Simulation summary

Q: What does TASK give for an O-vacancy–2H complex near the interface of an amorphous HfO2 overlayer on monolayer WS2 (1.1 Å deep in a-HfO2, measured from interface 1) (remark: one site in one model; shallow levels aren't counted; the passivant doesn't stay bonded at the defect; the defect moves or rebonds away from this site)?
A: The stable charge with the Fermi level at the VBM of monolayer WS2 is 4 e and the stable charge with the Fermi level at the CBM of monolayer WS2 is 2 e.